Calculated properties

Within r²SCAN+rVV10, the etch step (*Ge)GeH2(OH) + HF(g) → *GeH + GeH2F(OH)(g) (HF breaking the last Ge-Ge back bond) on Ge(111) with a single hydrogen atom chemisorbed on each first-layer germanium atom (simulation cell of 1.25 nm²) (remark: its k-points omit Γ, so the gap may be too wide) is found to have a vacuum-referenced energy of the slab's lowest unoccupied state after reaction and desorption of any volatile product of -3.20 eV.

The reaction O-H* + SiHMe3 → O-SiMe3* + H2 (first ligand exchange) on α-cristobalite SiO2(101) with 4.9 single silanols per nm² (1.63 nm² cell) was studied in HSE06-D3(BJ)//r²SCAN+rVV10, where its E_LUMO − E_vac of the slab after reaction, with any gaseous byproduct removed equals -1.19 eV.